monoclinic HfO2 in P21/c, defect pair of carbon at the oxygen position and magnesium at the hafnium position (C_O–Mg_Hf), charge -1, spin 1/2, on the O site with 3 Hf at a mean 2.08 Å, about C1 symmetry, nucleus: C with 1 O at 1.39 Å, 2 Hf at 2.21 to 2.47 Å and 1 Mg at 2.34 Å, part of the defect and with the most spin by r²SCAN on HSE06 geometries (remark: this charge is never the stable one) -> net spin on the atom (in its Voronoi cell) 0.646 electrons
zinc-blende BN, defect pair of oxygen at the nitrogen position and sulfur at the nitrogen position (O_N–S_N), charge 0, atom: S with 4 B at 1.80 to 1.92 Å, part of the defect by HSE06 ΔSCF on r²SCAN geometries (remark: such values missed their lab check, which had only other elements) -> core-level S 2p binding-energy shift (relative to S on N's site at charge +1) -0.81 eV